Crystal & Symmetry & System & measured & Functional & Remark & Result \\
\hline
LiSbO$_2$ & P2$_1$/m, monoclinic & - & - & r2SCAN+D3(BJ) & - & mean electron mass 1.09 electron masses \\
Ca$_2$Ga$_2$O$_5$ (calcium gallium oxide) & Ima2, orthorhombic & +1% biaxial strain in the (001) plane & - & HSE06 & - & calculated band gap 3.77 eV \\
GeH$_3$Br & Cmc2$_1$, orthorhombic & - & - & HSEsol & - & mean electron mass 0.52 electron masses \\
FeNiP & P-62m & on the lattice of FeNiAs & - & TPSS & - & density of states within about 0.2 eV of the Fermi level 0.885 states/eV per atom; spin polarisation near the Fermi level -35.64 %; largest spin moment on one atom 2.243 μB \\
Ni-Ir compound Ni$_3$Ir & Immm, orthorhombic & - & - & r2SCAN & - & volume 11.6 Å³ per atom \\
Y$_6$MoO$_{12}$ (yttrium molybdenum oxide) & R$\bar{3}$, rhombohedral & - & - & B1WC & - & calculated smallest direct gap 3.867 eV \\
VFe5Al2 & R-3m & - & - & PBEsol & doubtful & density of states within about 0.2 eV of the Fermi level 0.612 states/eV per atom; spin polarisation near the Fermi level 42.95 % \\
YCr$_2$Si$_2$ (yttrium chromium silicide) & I4/mmm, tetragonal & - & - & HSE06 & - & net moment 0.00 μB per atom \\
LiCa2CuO4 & P4/mmm & - & - & MACE-MPA-0 (machine-learned potential) & - & volume 11.9 Å³ per atom \\
NaRhS2 & R-3m & - & - & PBEsol & - & lowest optical phonon at the zone centre (negative if imaginary) 126.9 cm⁻¹ \\
ε-Bi$_2$O$_3$ & Pccn, orthorhombic & -2.4% biaxial strain in the (001) plane & - & r2SCAN & - & hole mass (harmonic mean over directions) 0.747 m_e; energy relative to the unstrained cell 7.486 meV/atom; mean in-plane stress, positive in tension -2.531 GPa \\
SrMnNiGe$_2$ (strontium manganese nickel germanide) & F222, orthorhombic & I-4m2 order & - & PBEsol & - & density of states within about 0.4 eV of the Fermi level 0.657 states/eV per atom; spin polarisation near the Fermi level 7.32 %; largest spin moment on one atom 2.773 μB \\
Sr3SnS4 & Pm-3m & - & - & PBEsol & - & volume 26.0 Å³ per atom \\
Sr$_2$CuO$_2$ClBr & I4mm, tetragonal & - & - & PBEsol & - & volume 18.3 Å³ per atom \\
Hf$_4$N$_3$ (hafnium nitride) & C2/m, monoclinic & - & - & r2SCAN+SOC & - & calculated band gap 0.00 eV \\
SrCu2Se4 & I41/a & - & - & r2SCAN & - & density 5.135 g/cm³; mean distance to the nearest neighbour 2.456 Å; lattice constant c 11.42 Å; mean distance from the Se site to its 2 nearest neighbours 2.376 Å \\
ordered Hg$_{0.6}$Cd$_{0.4}$S & R3m, rhombohedral & on the lattice of Hg3Zn2S5 & - & HSE06 & - & mean distance to the nearest neighbour 2.478 Å; mean distance from the Cd site to its 4 nearest neighbours 2.474 Å \\
tetragonal V$_5$Si$_3$ & - & - & shear modulus 101 GPa, Young's modulus 257 GPa (D8m) & r2SCAN & - & density of states within about 0.4 eV of the Fermi level 0.703 states/eV per atom; shear modulus (Hill average) 129.7 GPa; Young's modulus (Hill average) 322.1 GPa; elastic constant C11 428.1 GPa; elastic constant C12 111.3 GPa; elastic constant C13 104.8 GPa \\
MnBr$_2$ (manganese bromide) & C2/m, monoclinic & - & - & r2SCAN+rVV10 & - & volume 26.5 Å³ per atom \\
SnPtS$_3$Se & Pm, monoclinic & - & - & PBE0 & - & calculated band gap 2.20 eV \\
Ba$_3$ZnSe$_4$ (barium zinc selenide) & R$\bar{3}$c, rhombohedral & +1.6% uniaxial strain along [0001], other dimensions held & - & PBEsol & - & onset of strong absorption (10 per μm) 2.851 eV; reflectance at 589 nm 23.85 %; refractive index at 589 nm 2.908; extinction coefficient at 589 nm 0.062; refractive index at 193 nm 1.515; extinction coefficient at 193 nm 2.108 \\
ordered Ta$_{0.5}$Nb$_{0.5}$N & Pc, monoclinic & - & - & r2SCAN & - & hole mass (harmonic mean over directions) 0.193 m_e \\
Rb$_2$MoOCl$_5$ & I4mm, tetragonal & +2% biaxial strain in the (110) plane, other dimensions held & - & LDA & - & net moment 0.11 μB per atom \\
SrAu3Ge & P4/nmm & - & - & SevenNet-0 (machine-learned potential) & - & energy of formation -0.54 eV per atom \\
Ir-Fe compound Ir$_4$Fe & R$\bar{3}$m, rhombohedral & - & - & MACE-MPA-0 (machine-learned potential) & - & energy of formation 0.00 eV per atom \\
Ta2W3Co4 & P-3m1 & on the lattice of Ta2W3Mo4 & - & HSE06 & - & calculated band gap 0.00 eV \\
NpSe (neptunium selenide) & Fm$\bar{3}$m, cubic & - & - & OFR2 & - & net moment 2.09 μB per atom \\
GaSBr & Amm2, orthorhombic & - & - & r2SCAN+D3(BJ) & - & volume 28.3 Å³ per atom \\
C$_6$Al$_2$Cl$_{10}$N$_2$S$_4$ & P$\bar{1}$, triclinic & at 0.5 GPa & - & r2SCAN+D3(BJ) & doubtful & mean electron mass 1.96 electron masses \\
K2Li2HfSe4 & C2/m & - & - & rev-vdW-DF2 & doubtful: it includes the strain energy of another functional's geometry & energy of formation -1.35 eV per atom \\
Ni$_5$Si (nickel silicide) & C2/m, monoclinic & - & - & SevenNet-l3i5 (machine-learned potential) & - & lowest optical phonon at the zone centre (negative if imaginary) 116.2 cm⁻¹ \\
SeO$_3$ & Cmcm, orthorhombic & - & SeO3 (P-421c): density 3.44 g/cm³ & HSE06+D3 & - & lattice constant a 5.783 Å; lattice constant b 10.28 Å; lattice constant c 5.669 Å; density 2.502 g/cm³; mean distance to the nearest neighbour 1.591 Å; shortest distance from Se to its first shell of neighbours 1.585 Å \\